First-principles data

Within HSE06-D3(BJ) on r2SCAN+rVV10 geometries, the ZrSSe-on-ZrS2 bilayer, AbC CbA stacked, with the ZrSSe layer ordered S-Zr-Se upward (bottom-up stacking notation, uppercase anions, strained into a commensurate 1×1 cell) (remark: not checked against measurements; sensitive to the layer spacing, which this method didn't relax) is found to have an energy measured from that of the AbC AcB stacking sequence of 99.41 meV per unit cell.